{"formula": "NdScGe", "sg": "I4/mmm", "xc": "PBEsol+SOC", "total magnetic moment per atom [μ_B/atom]": 1.32}